compound & symmetry & case & method & d$_{max}$ from W to its first coordination shell [Å] & mean transverse strain ε$_{trans}$ [%] \\
\hline
NbWSn$_{2}$S$_{8}$ & Cm & ε_[100] = +3%, uniaxial & PBE+D3(BJ) & 2.438 & -0.570 \\